{"formula": "amorphous SiO2 with 4.1 OH per nm²", "case": "bis(cyclopentadienyl)ruthenium adsorbed on a full inhibitor layer of acetic acid (bound by AcOH + OH* → C2H3O2* + H2O; 3.4 per nm²), less one molecule per cell,, 1.45 nm² cell", "xc": "optB88-vdW//r2SCAN+rVV10", "remark": "not checked against measurements; one patch of a glass that a learned potential made; the slab has a lower form", "molecular adsorption energy (negative if bound) [eV]": -0.83}